CCSD(T)//ωB97X-D3(BJ) gives dissociative electron attachment to gas-phase CI3 yielding CI2⁻ + I (remark: not checked against measurements) a thermodynamic threshold (T = 0 K) of -0.38 eV. CCSD(T)//ωB97X-D3(BJ) gives the gas-phase dissociative ionization e⁻ + MeCp → C6H6 (SMILES CC1=CC=C[C]1) + H⁺ + 2 e⁻ (parent molecule: methylcyclopentadienyl radical) (remark: not checked against measurements) a thermodynamic threshold (T = 0 K) of 18.46 eV. CCSD(T)//ωB97X-D3(BJ) gives the loss of H⁻ from C3H6 on gas-phase electron attachment to leave neutral CH3CCH2 (parent molecule: propene) (remark: not checked against measurements) a thermodynamic threshold (T = 0 K) of 3.85 eV. CCSD(T)//ωB97X-D3(BJ) gives the gas-phase ion-pair formation e⁻ + Ta(NtBu)H2 → TaH2⁻ + NtBu⁺ (rearranged) + e⁻ (remark: not checked against measurements; a ground state's spin is unsure) a thermodynamic threshold (T = 0 K) of 11.69 eV.